formula & symmetry & functional & result \\
\hline
tetragonal KAgTe & P4/nmm, #129 & r2SCAN & atomic volume 30.6 Å^3/atom \\
monoclinic HgZn$_2$Se$_3$ & Cc, #9 & HSE06 & p-type Fermi surface complexity factor calculated with the HSE06 hybrid functional 1.3; smallest eigenvalue of the HSE06 hole effective mass tensor 0.51 mₑ; largest principal hole effective mass (HSE06) 0.78 mₑ; smallest HSE06 direct gap between the top two valence bands near the band edge 0.03 eV; assured hole complexity factor calculated with the HSE06 hybrid functional 1.3; assured HSE06 hole DOS effective mass 0.73 mₑ \\
CsCl-type RhGa(110) slab & - & r2SCAN & non-dissociative H$_2$ adsorption energy with the r2SCAN functional -0.45 eV \\
cubic Cd$_4$Te$_3$Se & P-43m, #215 & HSE06+D3 & theoretical lowest direct bandgap 1.53 eV; theoretical energy gap including spin-orbit interaction 1.26 eV; density ρ 5.92 g/cm^3; energy relative to competing phases 11 meV atom⁻¹ \\